formula	space group	functional	result
CdAcSi	Imma, #74	r2SCAN	Fermi-level DOS including spin-orbit effects 0.51 per eV per atom
Ga₂PtSc₆	Immm, #71	r2SCAN	Fermi-level DOS including spin-orbit effects 0.61 per eV per atom
Ga₂Au₇Ag₂	Immm, #71	r2SCAN	Fermi-level DOS including spin-orbit effects 0.26 per eV per atom
Sr2Rh4AuSn3	P-4m2	r2SCAN	Fermi-level DOS including spin-orbit effects 0.42 per eV per atom
Ir3Ge2	Cmcm	r2SCAN	Fermi-level DOS including spin-orbit effects 0.33 per eV per atom
ZnW₄Ta₅	P4/mmm, #123	r2SCAN	Fermi-level DOS including spin-orbit effects 0.64 per eV per atom; cohesion energy calculated with SO coupling 7.02 eV atom⁻¹
Pt₃W₅	Cmmm, #65	r2SCAN	Fermi-level DOS including spin-orbit effects 0.58 per eV per atom; cohesion energy calculated with SO coupling 6.76 eV atom⁻¹
InZnPt₆	P4/mmm, #123	r2SCAN	Fermi-level DOS including spin-orbit effects 0.83 per eV per atom
Hg₄Mg₂CeLa	R3̄m, #166	r2SCAN	Fermi-level DOS including spin-orbit effects 0.52 per eV per atom
Sn₄CuY₂	Amm2, #38	r2SCAN	Fermi-level DOS including spin-orbit effects 0.29 per eV per atom
GaRhPt₂	P4/mmm, #123	r2SCAN	Fermi-level DOS including spin-orbit effects 0.69 per eV per atom
Ti5Sn3N	P63/mcm	r2SCAN	Fermi-level DOS including spin-orbit effects 0.70 per eV per atom
Cu4TeSe2S	I-4	r2SCAN	Fermi-level DOS including spin-orbit effects 0.70 per eV per atom
Ta32N3	P2/m	r2SCAN	Fermi-level DOS including spin-orbit effects 0.89 per eV per atom; cohesion energy calculated with SO coupling 7.54 eV atom⁻¹
Mn₂Na₃Te₄	C2/c, #15	r2SCAN+rVV10	Fermi-level DOS including spin-orbit effects 0.11 per eV per atom
Pt₃Pd₄P₂	P1̄, #2	r2SCAN	Fermi-level DOS including spin-orbit effects 0.47 per eV per atom